Simulation summary

r2SCAN gives C-site Cl (Cl_C) in 4H-silicon carbide (on the hexagonal site of C, net spin 0 μB at charge +3 and 1 μB at charge +2, in a metastable form at charge +3) (remark: this method missed its lab check) a (3+/2+) charge transition level above the VBM of 1.31 eV and a (3+/2+) charge transition level below the CBM of 1.29 eV.

PBEsol on HSE06 geometries predicts that Cu on Ga's site in beta-Ga2O3 [C2/m] (charge 0, spin 1, on the Ga site with 6 O at a mean 2.00 Å, about Cs symmetry, nucleus: Ga with 6 O at 1.94 to 2.08 Å, 3.07 Å from the atom with the most spin, mean of 2 alike) (remark: the isotropic part lacks core polarization) has an isotropic hf interaction constant a of ⁶⁹Ga of -14.1 MHz and a ⁶⁹Ga anisotropic hyperfine parameter b (A∥ = a + 2b) of 0.22 MHz.

CCSD(T)//ωB97X-D3(BJ) gives the gas-phase dissociative ionization e⁻ + c-Si6H12 → H11Si6⁺ (SMILES [SiH]1[SiH2][SiH2][SiH2][SiH2][SiH2]1) + H + 2 e⁻ (parent molecule: cyclohexasilane) (remark: not checked against measurements) a thermodynamic threshold energy at 0 K of 10.15 eV.

r2SCAN + one-dimensional multiphonon theory with HSE06 coupling gives Ga-site Co (Co_Ga) in wurtzite gallium(III) nitride (net spin 4 μB at charge 0 and 3 μB at charge -1) (remark: other routes probably dominate; such values missed their lab check badly, and real capture can be far faster) a σp (direct multiphonon, 300 K, q = -1) of 5.4e-19 cm².

transition-state theory on ωB97M-V//r2SCAN+rVV10 predicts that the reaction SiMe3(NMe2) → SiMe3* + NMe2* (SiMe3(NMe2) = (dimethylamino)trimethylsilane) on amorphous HfO2 slab terminated by 6.7 F per nm² (1.19 nm² cell, gas at 10 Pa) (remark: r2SCAN+rVV10 missed its lab check on sticking probabilities; a lower path may exist; one patch of a glass that a learned potential made; the slab has a lower form; with estimated vibrations) has an Arrhenius activation energy of the reaction from the adsorbed state at 250 °C of 1.52 eV, a log10 of the rate constant from the adsorbed state in s⁻¹ at 250 °C of -2.2, a log10 of the reverse rate constant in s⁻¹ at 250 °C of 1.8 and a log10 of the one-way (forward) rate per site in s⁻¹ at 250 °C, with no reverse reaction of -2.7.

r2SCAN predicts that tetragonal (P42/nmc) ZrO2 co-doped with Gd on 12.5% and Si on 6.25% of the cation sites, with compensating vacancies on 3.12% of the O sites (stress-free, one quasi-random Zr26Gd4Si2O62 cell) (remark: not checked against measurements; the tetragonal cell is distorted, and is tetragonal only on average) has an ε∞ (mean) of 4.83.

r2SCAN+rVV10 + spin-orbit coupling gives P on S's site in free-standing monolayer SnS (puckered) (remark: such values missed their lab check) a (+/0) charge transition level above the VBM of 0.24 eV, a (+/0) charge transition level below the CBM of 1.55 eV, a CTL (+1/0) w.r.t. vacuum of -4.72 eV, a (0/-) charge transition level above the VBM of 0.53 eV, a (0/-) charge transition level below the CBM of 1.26 eV and a CTL (0/-1) w.r.t. vacuum of -4.44 eV.

HSE06 on r2SCAN geometries gives an O atom (bonded to 1 In, 2 Ga and 1 Zn; to 1 In and 2 Ga without the defect; 2.78 Å from the defect) at an O vacancy (charge +2; the missing O was bonded to 2 In, 1 Ga and 1 Zn; nearest metals Ga at 1.7 Å, Zn at 2.1 Å, In at 2.4 Å, In at 2.5 Å and In at 3.5 Å) in amorphous In-Ga-Zn oxide (In:Ga:Zn = 2:3:1) (remark: such values missed their lab check; a learned potential made the glass; includes a lasting rearrangement of the glass) a ¹⁷O quadrupole coupling constant (C_Q) of 2.42 MHz.

r2SCAN+rVV10 predicts that polar orthorhombic (Pca21) Hf0.5Zr0.5O2 with In on 3.12% of the cation sites and Ta on 3.12% of the cation sites (stress-free, one quasi-random Hf15Zr15InTaO64 cell) (remark: not checked against measurements) has an a-axis length of 5.250 angstrom, a unit-cell edge b of 5.037 angstrom and a c of 5.063 angstrom.

ωB97X-D3(BJ) gives gaseous NCl3⁺ (doublet, cation of: nitrogen trichloride) a Hirshfeld partial charge on nitrogen of 0.07 e, a Hirshfeld charge on each Cl atom of 0.31 e, a N Hirshfeld spin population of 0.49 and a Hirshfeld spin population on each Cl atom of 0.17.

HSEsol gives a Zn vacancy (V_Zn) in zincite (zinc(II) oxide) (in its lowest form at each charge) (remark: not checked against measurements) a P_min (q = 0), lowest principal value of the elastic dipole tensor Pij (P > 0 for expansion) of 2.4 eV, an intermediate principal elastic dipole component, charge 0 (sign convention: positive = expansive) of 3.4 eV and a highest principal component of the elastic dipole tensor, P_max (charge state 0, positive for expansion of the host) of 3.4 eV.

PBE0-D3(BJ)//ωB97X-D3(BJ) predicts that dissociative electron attachment to gas-phase GaOF yielding F⁻ and GaO (remark: not checked against measurements) has a thermodynamic threshold energy at 0 K of 1.27 eV.

LAK predicts that a C vacancy in a stack of monoclinic HfO2(001) between Ti3AlC(001) electrodes (2.0 Å inside the electrode from interface 1, at a site bonded to 6 Ti, 7.5×10¹³ per cm²) (remark: one site in one model; not checked against measurements) has a formation energy at the electrode's Fermi level (against graphite) of 1.70 eV.

RPBE//rev-vdW-DF2 gives NBN adsorbed on the Rh(111) surface (remark: the same calculation in rev-vdW-DF2 missed its lab check) a formation energy relative to NH3(g), BH3(g) and H2(g) of 1.04 eV.

PBEsol ΔSCF on r2SCAN+rVV10 geometries gives a Cl atom (bonded to 3 Mo of the surface) of reacted HCl (split into Cl (on Mo) and H (on Mo)) on clean Mo(110) (coverage 0.89 per nm²) (remark: other products may be lower) a binding energy of the Cl 2p3/2 photoemission line (zero at the Fermi level, calibrated using one measured line) of 199.45 eV.

ωB97M-V//ωB97X-D3(BJ) gives the gas-phase dissociative ionization e⁻ + SiCl3(Me-amd) → SiCl3 + Me-amd⁺ (rearranged) + 2 e⁻ (Me-amd: N,N'-dimethylacetamidinato) (remark: not checked against measurements) a thermodynamic threshold energy at 0 K of 12.59 eV.